DFT results

Formula & Symmetry & Case & Theory & Remark & Substitutional energy [eV] \\
\hline
tetragonal tungstic oxide & P4/nmm, #129 & $\mathrm{F_{O}}$ defect (next to 1 W), -0.8% (001) epitaxial strain, dopant fraction 1/24 & DFT (PBE) & doubtful: it includes the strain energy of another functional's geometry & -0.8 \\
MgCu4Sn & F-43m & Sb substituting for Sn, 1 in 4 & DFT (PBE) & - & 0.2 \\